A vacancy of O next to a vacancy of Sr in tetragonal SrTiO3 in I4/mcm (charge +1, spin 1/2, on the O site with 4 Sr and 2 Ti at a mean 2.49 Å, about C1 symmetry, nucleus: Sr with 11 O at 2.58 to 2.82 Å, 2.58 Å from the atom with the most spin) was studied in DD-PBE0 on HSE06 geometries (remark: this charge is never the stable one; some of the distortion may be the host's own), where its ⁸⁷Sr quadrupole coupling e²Qq/h equals -22.4 MHz and its Voronoi spin population of the atom equals -0.003 electrons.
Within PBEsol ΔSCF on r2SCAN+rVV10 geometries, a surface Ti atom (bonded to 5 Si, and to Cl of the adsorbate; 0.1 Å above the adsorbate-free surface's top heavy atom) beside adsorbed atomic Cl on clean (001) face of TiSi2 in the C54 structure (at a coverage of 0.64/nm²) (remark: its lab check passed, but had no case like this; the thin slab distorts; the surface is metastable, as it has a lower form; includes a rearrangement of the slab; a bond of the surface opens) is found to have a Ti 2p3/2 CLS relative to the substrate component of 0.73 eV.
Within ωB97M-V//r2SCAN+rVV10, the etch reaction HfF4(s) + 3 CH4(g) → HfF(CH3)3(g) + 3 HF(g) of bulk HfF4 crystal in C2/c (remark: only r2SCAN+rVV10 has a lab check's verdict) is found to have an energy change of the overall reaction per etched atom of 9.80 eV.
Within r2SCAN-D4//ωB97X-D3(BJ), the gas-phase electron-impact dissociative ionization BBr2I + e⁻ → Br⁺ + BBrI + 2e⁻ (remark: not checked against measurements) is found to have a thermodynamic threshold (T = 0 K) of 15.90 eV.
The initial uptake of MoO2Br2 with no inhibitor on Mo native oxide (a-MoO3 model, OH density 4.1 nm⁻²) versus a-SiO2 (OH density 4.1 nm⁻²) (p_precursor = 10 Pa) was studied in transition-state theory on HSE06-D3(BJ)//r2SCAN+rVV10 (no better than guessing on published processes) (remark: r2SCAN+rVV10 missed its lab check on sticking probabilities; first steps on ideal surfaces, not a film's selectivity; one patch of a glass that a learned potential made; the limits are for a further step that takes 1 s or no time; the slab has a lower form; this approach missed its lab check on selectivity; uptake on oxidised Mo is rough), where its lower-bound estimate of the decadic logarithm of the uptake-rate ratio of oxidised Mo to SiO2 at 250 °C equals -5.1, its lower-bound estimate of the decadic logarithm of the uptake-rate ratio of oxidised Mo to SiO2 at 400 °C equals -3.9, its lower-bound estimate of the decadic logarithm of the uptake-rate ratio of oxidised Mo to SiO2 at 550 °C equals -3.1, its upper estimate of the log10 relative uptake rate, surface-oxidized Mo versus SiO2, at 250 °C equals 1.0, its upper estimate of the log10 relative uptake rate, surface-oxidized Mo versus SiO2, at 400 °C equals 0.9 and its upper estimate of the log10 relative uptake rate, surface-oxidized Mo versus SiO2, at 550 °C equals 0.8.
Within DLPNO-CCSD(T)/CBS//B3LYP-D4 plus ωB97M-V/SMD solvation, the reaction in water of the HF2⁻ anion with the silicon nitride model compound Si(NH2)F2-NH2 to break the Si–N bond (3 additional explicit water molecules, 1 M etchant, associative mechanism) (remark: this method missed its lab check) is found to have a Gibbs free energy of the third intermediate (adduct) relative to the separated reactants at 25 °C of -54.2 kJ/mol, a G_rel of the 4th TS (Si–N bond-breaking step, 25 °C, separated reactants as reference) of -30.9 kJ/mol and a G(product complex) − G(separated reactants) at 25 °C of -105.6 kJ/mol.
A Zn atom (bonded to 4 O; 3.42 Å from the defect) at an O vacancy (charge 0; the missing O was bonded to 2 In and 1 Zn; nearest metals In at 1.6 Å, In at 1.9 Å, Zn at 3.4 Å, Zn at 3.4 Å and Zn at 3.5 Å) in low-density non-crystalline InGaZnO4 (mass density 5.53 g/cm³) was studied in r2SCAN (remark: not checked against measurements; a learned potential made the glass; with the core hole its sign may differ), where its initial-state Zn 1s binding energy relative to the average for zinc in the defect-free film equals 0.33 eV and its ΔEB(Zn 1s, initial state) with respect to the same site in the defect-free cell equals 0.65 eV.
Within r2SCAN with HSE06 band edges, Si incorporated on the Be sublattice (SiBe) in wurtzite beryllium oxide in #186 (optimal growth conditions for doping, Si at 0 eV and Be at -1.37 eV on a chemical-potential scale where the pure elements are 0) (remark: an unsure finite-size correction; not checked against measurements) is found to have a formation energy E_f of the defect with charge +2 for a Fermi level at the top of the valence band of -6.66 eV, a formation energy E_f of the defect with charge -3 for a Fermi level at the top of the valence band of 30.73 eV and a defect formation energy E^f for a mid-gap Fermi level of 2.91 eV.
wurtzite Al0.67Sc0.33N doped with 16.7% Ga on the cation sites (0 GPa, Al24Sc16Ga8N48 quasirandom supercell, single configuration) was studied in HSE06 (remark: not checked against measurements), where its a-axis length equals 3.271 angstrom and its unit-cell parameter c equals 5.053 angstrom.
substitutional fluorine at the O site in the 180° polarization domain wall lying on (010) in Pca2_1 HfO2 (DW type: locally Pbca with tetragonal pattern inverted and no polar-layer offset, charge: +1, defect position in nonpolar parent cell: (0.25, 0.75, 0.25), site: 3-fold O, DW area per defect: 53 Å², DW motion: O through the cation plane) was studied in LDA on r2SCAN+rVV10 geometries (remark: not checked against measurements; uncorrected for its images' field, which can attract the wall), where its energy barrier for the DW to step through the point defect, easy direction of motion equals 0.878 eV, its harder-direction activation barrier for a domain-wall step across the defect equals 0.938 eV, its overall migration barrier of the domain wall past the defect in the easier direction equals 0.950 eV and its overall activation energy for the domain wall to cross the defect, harder direction equals 0.951 eV.
Within transition-state theory on rev-vdW-DF2//r2SCAN+rVV10, MoO2Br2 adsorbed on amorphous MoO3, OH coverage 4.1 nm⁻² (native MoOx model) (lateral cell area: 1.46 nm²) (remark: not checked against measurements; one patch of a glass that a learned potential made) is found to have an Arrhenius Ea for molecular desorption at 250 °C of 0.69 eV, a base-10 logarithm of the rate constant for desorption of the intact molecule in s⁻¹ at 150 °C of 9.5, a base-10 logarithm of the rate constant for desorption of the intact molecule in s⁻¹ at 250 °C of 11.1, a base-10 logarithm of the rate constant for desorption of the intact molecule in s⁻¹ at 350 °C of 12.2 and a base-10 logarithm of the rate constant for desorption of the intact molecule in s⁻¹ at 450 °C of 12.9.
Within PBE0-D3(BJ), the gas-phase reaction Ga(dmap)3 → Ga(dmap)2 + dmap (dmap: 1-dimethylamino-2-propoxo) (remark: not checked against measurements) is found to have a bond dissociation enthalpy at 298 K of 370.0 kJ/mol and a reaction entropy ΔSr (298 K, 1 bar) of 227 J/(mol K).